We ran r²SCAN on interstitial Na at the C core of the basal 90° Shockley partial in SiC [P63mc] (4H polytype, Burgers vector 1/3⟨1-100⟩, line along ⟨11-20⟩, glide plane (0001), core structure: glide set, with the double-period reconstruction, one defect per 12.3 Å of line) (remark: not checked against measurements) and found that its (+1/0) transition level above the bulk valence band maximum for the defect at the dislocation core is 1.29 eV and its (0/-1) transition level above the bulk valence band maximum for the defect at the dislocation core is 1.46 eV.

We ran r²SCAN on Mn on Ga's site at the As core of the 30° Shockley partial in GaAs [F-43m] (Burgers vector 1/6⟨112⟩, line along ⟨110⟩, glide plane (111), core structure: glide set, with its core atoms paired along the line, one defect per 16.0 Å of line) (remark: not checked against measurements) and found that its 0/-1 charge-state transition energy in the bulk crystal, away from the dislocation, referenced to the bulk valence band edge is 0.11 eV.